Calculated properties

1. corundum-type chromia, +0.75% uniaxial deformation along [11-20]: DFT (PBEsol) magnetic moment per atom 0.0 μ_B/atom
2. TiSiO4 in I41md: SevenNet-0+D3(BJ) (machine-learned potential) stiffness matrix element C44 144.3 GPa